First-principles data

compound, symmetry, system, functional, remark, result
(0001)-oriented β-Si₃N₄ with 6.0 NH₂ and 6.0 NH surface species per nm², -, "band of the symmetric C-H stretch of CH3 bonded to O (2 modes per cell) at the reacting site after the step N-H* + Si(nPr)(OMe)3 → N-Si(nPr)(OMe)2* + MeOH, 1.5 nm² surface cell", GGA-PBEsol, such values missed their lab check in r2SCAN+rVV10; the product may have lower forms, intensity-weighted band center in the harmonic approximation 2907 1/cm
clean (2 × 1) Ge(001) surface, -, "gain peak (mostly the antisymmetric As-H stretch of AsH2 bonded to Ge) in the infrared difference spectrum (after less before, reacting groups only, field normal to the surface, 20 cm-1 line width) of the step AsH3(g) → AsH2* + H* (at the two atoms of one dimer (bare Ge and bare Ge)), 2.6 nm² surface cell", r2SCAN+rVV10, the product may have lower forms, ν̃_harm 2150 1/cm
α-cristobalite SiO₂(101) surface with 4.9 single silanol groups per nm², -, "band of the Si-O stretch of OH bonded to Si (mixed with the motion of the slab's own bonds; bend of OH bonded to Si; 5 modes per cell) at the reacting site before the step O-Ru(C5H5)* + HCOOH → O-Ru(O2CH)* + CpH (earlier: RuCp2 binds at O-H and loses Cp as CpH), 1.6 nm² surface cell", r2SCAN+rVV10, such values missed their lab check in r2SCAN+rVV10, intensity-weighted band center in the harmonic approximation 919 1/cm; harmonic frequency ω of the deuterated analog (D for H) 909 1/cm
"hydroxylated monoclinic HfO2(-111), with 2.3 terminal OH and 2.3 bridging OH per nm²", -, "band of the O-H stretch of hydrogen-bonded OH bonded to two Hf (the higher in wavenumber of 2 such; one mode per cell) at the reacting site before the step O-H* + O-MoO2Cl* → (O)2MoO2* + HCl (earlier: MoO2Cl2 binds at O-H and loses Cl as HCl), 1.3 nm² cell", GGA-PBEsol, "such values missed their lab check in r2SCAN+rVV10; other bonds also changed, which the equation doesn't show", ν̃_harm 3496 1/cm
bare (110)-oriented Mo, -, "band of the C-H stretch of CH bonded to two C and Co (the higher in wavenumber of 2 such; 3 modes per cell) at the reacting site after the step CoCp(CO)2 → Co(C5H5)(CO)* + CO*, 1.1 nm² surface cell", rev-vdW-DF2, such values missed their lab check in r2SCAN+rVV10; the product may have lower forms, intensity-weighted band center in the harmonic approximation 3149 1/cm
bare (0001)-oriented Ru, -, "gain peak (mostly the symmetric C-H stretch of CH3 bonded to C) in the infrared difference spectrum (after less before, reacting groups only, field normal to the surface, 20 cm-1 line width) of the step ZnEt2 → ZnEt* + Et*, 1.0 nm² surface cell", r2SCAN+rVV10, such values missed their lab check in r2SCAN+rVV10; the product may have lower forms, ν̃_harm 2988 1/cm
bare Co(0001), -, "band of the C-C stretch of CH bonded to two C (mixed with the bend of CH bonded to two C; bend of CH bonded to two C and two Co; the 3rd highest in wavenumber of 4 such; one mode per cell) at the reacting site after the step aniline → NHPh* + H* (aniline dissociates at a bond to H), 0.8 nm² cell", GGA-PBEsol, such values missed their lab check in r2SCAN+rVV10; the product may have lower forms, ν̃_harm 963 1/cm
Si(001)-2x1 with a chemisorbed H layer, -, "band of the bend of SiH bonded to two Si and Sn (the lower in wavenumber of 2 such; one mode per cell) at the reacting site after the step H* + H* → H2(g) (at neighbouring atoms of two dimers in one row (Si-H and Sn-H)), 2.4 nm² surface cell", r2SCAN+rVV10, the product may have lower forms, ν̃_harm 584 1/cm; harmonic frequency ω of the deuterated analog (D for H) 428 1/cm
pristine (010) face of beta-Ga₂O₃, -, "band of the symmetric Si-C stretch of CH3 bonded to Si (one mode per cell) at the reacting site after the step SiMe3(NMe2) → SiMe3* + NMe2*, 1.4 nm² surface cell", rev-vdW-DF2, such values missed their lab check in r2SCAN+rVV10; the product may have lower forms, ν̃_harm 606 1/cm
4H-SiC, P63mc, "B on Si's site next to C on Si's site, 4H polytype, charge 0, C1 symmetry, local vibrational mode: the 2nd highest of 5 found about its light atoms, mostly of atoms other than the defect's C and B, in a phonon gap", HSE06 at r2SCAN's lattice, "its lab check passed, but had no case like this; further local modes may be missing", ν_harm 715 1/cm
bare (111)-oriented Ir, -, "band of the antisymmetric C-H stretch of CH3 bonded to N (2 modes per cell) at the reacting site before the step NMe2* + H* → HNMe2 (earlier: HNMe2 dissociates at a bond to H), 1.0 nm² surface cell", r2SCAN+rVV10, such values missed their lab check in r2SCAN+rVV10, intensity-weighted band center in the harmonic approximation 3067 1/cm; ν_anh (Morse estimate) 2917 1/cm; harmonic frequency ω of the deuterated analog (D for H) 2275 1/cm
GaAs, -, "Si atom occupying an As lattice site paired with a Sn atom occupying a Ga lattice site, charge 0, C3v symmetry, local vibrational mode: the 2nd highest of 2, mainly a stretch of Sn-Si", HSE06 at r2SCAN's lattice, -, harmonic wavenumber for a supercell of 64 lattice sites with single-k-point sampling 375 1/cm
a-InGaZnO₄ with 6.9 surface OH sites per nm², -, "band of the twist of CH2 bonded to C and N (mixed with the wag of CH2 bonded to C and N; the higher in wavenumber of 2 such; one mode per cell) at the reacting site before the step O-H* + O-SiH2(NEt2)* → (O)2SiH2* + HNEt2 (earlier: SiH2(NEt2)2 binds at O-H and loses NEt2 as HNEt2), 1.2 nm² surface cell", GGA-PBEsol, "such values missed their lab check in r2SCAN+rVV10; one small patch, and a learned potential made the glass", ν̃_harm 1300 1/cm
alpha-Al₂O₃, R-3c, "C atom occupying an Al lattice site paired with a C atom occupying an Al lattice site, charge +4, Ci symmetry, local vibrational mode: the 2nd highest of 6, shared by the defect's C and C", RPBE at r2SCAN's lattice, "its lab check passed, but had no case like this", ν_harm 1467 1/cm
cubic Y₂O₃, Ia-3, "Si atom occupying an Y lattice site paired with a native O interstitial, charge -1, C1 symmetry, local vibrational mode: the 2nd highest of 5 found about its light atoms", PBEsol at r2SCAN's lattice, "its lab check passed, but had no case like this", ν_harm 860 1/cm
"hydroxylated monoclinic ZrO2(001), with 7.5 bridging OH per nm²", -, "band of the bend of OH bonded to two Zr (the highest in wavenumber of 4 such; one mode per cell) at the reacting site after the step O-H* + HfCl4 → O-HfCl3* + HCl, 1.1 nm² cell", r2SCAN+rVV10, such values missed their lab check in r2SCAN+rVV10; the product may have lower forms, ν̃_harm 1127 1/cm; harmonic frequency ω of the deuterated analog (D for H) 816 1/cm
wurtzite AlN, P63mc, "Si on Al's site next to Si on Al's site, charge 0, C1 but nearly Cs symmetry, local vibrational mode: the 2nd highest of 2, mostly of atoms other than the defect's Si and Si, in a phonon gap", RPBE at r2SCAN's lattice, "its lab check passed, but had no case like this", ν_harm 601 1/cm